First-principles data

Q: What does r2SCAN+rVV10 on rescaled rev-vdW-DF2 geometries give for an interstitial H atom beneath the Mo(111) surface (1.9 H atoms/nm², lowest-energy site 2.15–4.3 Å below the surface) (remark: the same calculation in rev-vdW-DF2 missed its lab check on pure metals)?
A: The energy with respect to surface-adsorbed H is 1.12 eV.